Computed values

crystal	symmetry	theory	bulk modulus K [GPa]
PtSbTe	Pmn2₁	DFT (PBEsol)	105